First-principles data

According to r²SCAN, NaLiMnSe$_3$ (sodium lithium manganese selenide) in P2$_1$/m has a magnetic moment of 0.50 μB/atom.